Calculated properties

[r2SCAN molecular dynamics] clean W(110) + 4.7 Cl/nm², recoil ejection of W from the surface, kick along the outward normal to W, 10 W-W and 2 W-Cl bonds to the surface, 1.83 Å below the highest atom, 0.85 nm² cell at 0 K (remark: not checked against measurements; the free atom's calculated spin isn't the real one's): estimated final outward KE of ejected W following a recoil of 13.31 eV = 0.49 eV